pristine molybdenum (110) substrate, surface Mo atom (bonded to H and 10 Mo; level with the adsorbate-free surface's top heavy atom) beside reacted Ta(NMe2)5 (split into C8H24N4Ta (on Mo) and C2H6N (on Mo)), coverage 0.89 × 10¹⁴ cm⁻² by RPBE ΔSCF on r²SCAN+rVV10 geometries (remark: its lab check passed, but had no case like this; other products may be lower) => core-level Mo 3d5/2 binding energy (from the Fermi level, calibrated to one measured line) 227.60 eV, core-level Mo 3d5/2 binding-energy shift (relative to the substrate's own line) -0.30 eV